Compound, expt., Method, Remark, Result
bilayer KRe2O4F7, -, r2SCAN+rVV10, -, interfacial work of separation 0.296 J m⁻²; shear stiffness 37.0 GPa/nm; interlayer distance between facing atomic planes 0.105 Å
Fm-3m ScB12(111) on Pnma SnS(100), -, r2SCAN+rVV10, this method failed a lab check: work of separation, separation work 1.12 J m⁻²
"I4/m Ga2Te5(101) on Fd-3m Si(110), fit 2", -, r2SCAN+rVV10, -, separation work 1.33 J m⁻²; shortest interatomic distance across the interface 2.41 Å; interface dipole -0.435 eV
"hexagonal Tm(10-11) grown on hexagonal Ru(10-11), lattice match 3", -, r2SCAN+rVV10, -, separation work 4.44 J m⁻²; shortest interatomic distance across the interface 2.47 Å; contact potential difference V_CPD -1.63 eV
orthorhombic BaPd(010) grown on cubic TaRuSb(110), -, r2SCAN+rVV10, this method failed a lab check: work of separation, separation work 1.69 J m⁻²
Cmce P(010) on P41212 TeO2(101), -, r2SCAN+rVV10, -, separation work 0.334 J m⁻²; shortest interatomic distance across the interface 3.06 Å; interface dipole 0.0605 eV
hexagonal Nb2GaC(0001) grown on rhombohedral NaErS2(10-14), -, r2SCAN+rVV10, this method failed a lab check: work of separation, separation work 1.76 J m⁻²
P4/mmm Sr2Nb5O9(001) on Pbam PbZrO3(001), -, r2SCAN+rVV10, this method failed a lab check: work of separation, separation work 2.67 J m⁻²
hexagonal Zr2InN(0001) grown on cubic HoN(100), -, r2SCAN+rVV10, this method failed a lab check: work of separation, separation work 1.71 J m⁻²
"cubic Al(111) grown on monoclinic Bi2O3(10-1), lattice match 3", -, r2SCAN+rVV10, this method failed a lab check: work of separation, separation work 0.582 J m⁻²
orthorhombic ScGe(111) grown on tetragonal FeSn2(101), -, r2SCAN+rVV10, -, separation work 1.62 J m⁻²; shortest interatomic distance across the interface 2.50 Å; contact potential difference V_CPD -0.0923 eV
orthorhombic NiB(110) grown on orthorhombic YScO3(001), -, r2SCAN+rVV10, this method failed a lab check: work of separation, separation work 1.67 J m⁻²
trigonal Ge3N4(10-10) grown on tetragonal ZnCN2(110), -, r2SCAN+rVV10, -, separation work 1.34 J m⁻²; shortest interatomic distance across the interface 1.84 Å; interface dipole -0.452 eV
Ni(001) on Al2O3(0001) (corundum structure), Ni on Al2O3: work of adhesion 0.645 J/m² (solid metal), r2SCAN+rVV10, this method failed a lab check: a work of adhesion's change between two substrates, "ideal work of separation (W_sep) 1.73 J m⁻²; effective work of adhesion min(W_sep, 2γ_metal) 1.73 J m⁻²; θ_c 114 °"
"hexagonal WB2(0001) grown on W(111) (Im-3m), lattice match 3", -, r2SCAN+rVV10, -, separation work 4.80 J m⁻²; shortest interatomic distance across the interface 2.50 Å; contact potential difference V_CPD 0.692 eV
cubic ZrIr3(111) grown on hexagonal MoP(0001), -, r2SCAN+rVV10, -, separation work 5.42 J m⁻²; shortest interatomic distance across the interface 2.46 Å; contact potential difference V_CPD 0.552 eV